Calculated properties

| Crystal | Case | Theory | Remark | Energy of the parent bulk crystal relative to the bulk monoclinic (P21/c) phase [meV per cation] |
|---|---|---|---|---|
| unsupported (011) thin film of polar orthorhombic HfO2 (space group Pmn21) with a thickness of 5 metal-atom layers | per 43 Å² surface cell, 1 O replaced with F on the negative polar face and as many F⁻ added to the positive one, axes of the 3.4 × 5.1 × 3.8 Å cell | r2SCAN+rVV10 | not checked against measurements | 109.9 |
| slab model of the orthorhombic Pca21 Hf0.5Zr0.5O2 (011) surface (free-standing, 8 cation layers) | 1×2 slab, polar along c, layer-by-layer Hf/Zr ordering, each 75 Å² cell carrying 1 added OH⁻ on its positive face and as many H⁺ on its negative face | LDA on r2SCAN+rVV10 geometries | not checked against measurements | 43.3 |
| a free-standing (001) film of 6 cation layers cut from tetragonal (P42/nmc) ZrO2 | indexed on a 3.6 × 3.6 × 5.2 Å cell, with 1 NH3 taken up on each face per 26 Å² cell | PBEsol on r2SCAN+rVV10 geometries | not checked against measurements | 78.7 |